r2SCAN gives ordered In0.6Al0.3Ga0.1P (space group C2, #5) a V/N of 23 Å³/atom.

PBEsol gives a Sn-for-Al substitution (next to 10 Al and 3 Co) in Co2Al5 (space group P63/mmc, #194) (1-in-20 replacement) a substitution energy E_sub of 1.0 eV.

r2SCAN predicts that Pb4MgTe3Se2 (space group I4mm, #107) has a V/N of 32 Å³/atom.

r2SCAN predicts that a neutral vacancy on the Ga sublattice (site 2 of 3) in Sr2Rh3PtGa4 (space group P-4m2, #115) (30-atom cell, μ_i = μ_i(pure element)) has a ΔE_f of 2.1 eV.

WC predicts that chalcopyrite CuBSe2 (space group I-42d) has a theoretical minimum direct band gap of 1.682 eV.

HSE06 gives the (100) surface of LaZnAl (space group Imm2) (9.2 Å film) (remark: doubtful: it includes the strain energy of another functional's geometry) a γ_surf of 1.2 J m⁻².

LDA gives W5RuPt4 (space group P4/mmm, #123) (remark: doubtful: it includes the strain energy of another functional's geometry) an E_form of -0.2 eV/atom.

HSE06 gives a Mo-for-Al substitution (site 2 of 2) in D022 TiAl3 (1-in-27 replacement) a density of electronic states g(E) within roughly 0.4 eV on either side of the Fermi level of 0.368 states/eV per atom.

r²SCAN+rVV10+SOC gives a Rh-for-Si substitution (next to 6 Co and 3 Ti) in TiCoSi (space group P31m, #157) (1-in-9 replacement) a density of electronic states g(E) within roughly 0.4 eV on either side of the Fermi level of 0.653 states/eV per atom.

r²SCAN+D3(BJ) gives a Ca-for-Sn substitution in CdI2-type SnSe2 (1-in-9 replacement) a substitution energy E_sub of -0.9 eV.

r2SCAN gives the (11-20) surface of RhPd (space group P3m1) (8.1 Å film) a work function of 4.6 eV.

HSE06 predicts that a CsBr3(11-20) slab (space group R-3m, #166) (film 16.0 angstroms in thickness) has a γ_surf of 0.1 J m⁻².

vdW-DF3-opt1 predicts that a Hf6CuTe2(10-10) slab (space group P-62m, #189) (film 6.5 angstroms in thickness) (remark: doubtful: it includes the strain energy of another functional's geometry) has a γ_surf of 1.5 J m⁻².

EAM (force field) predicts that an Ag2Al7(11-20) slab (space group P-31m, #162) (film 10.2 angstroms in thickness) has a γ_surf of 1.1 J m⁻².

r2SCAN gives an O-for-S substitution (3-fold site) in Bi5S8 (space group F-43m, #216) (1-in-16 replacement) a length of lattice vector a of 11.61 Å, a mean dopant-site bond length (CN = 3) of 2.249 Å and a relative change in volume per atom of -0.888 %.

PBEsol gives the (100) surface of Sc4Ge2O (space group I4/mmm) (10.3 Å film) a work function of 3.3 eV.